Computed values

crystal; symmetry; measured; functional; calculated Eg^dir [eV]
Na2ZnGe2S6; Cc; band gap 3.25 eV; r²SCAN0; 4.57